First-principles data

We ran PBEsol on ScLuO$_3$ in P3m1 (+2.4% (0001) biaxial strain) (remark: without LO-TO splitting) and found that its highest optical phonon frequency at Γ is 547 1/cm. We ran PBE on Hg2SSe in R-3m (remark: without LO-TO splitting) and found that its highest optical phonon frequency at Γ is 170 1/cm. We ran PBEsol on ruthenium monoaluminide in P$\bar{6}$m2 (remark: without LO-TO splitting) and found that its highest optical phonon frequency at Γ is 393 1/cm. When LaSnAlTiO$_6$ in F$\bar{4}$3m is calculated with MACE-MPA-0 (machine-learned potential) (remark: without LO-TO splitting), the highest optical phonon frequency at Γ is 769 1/cm.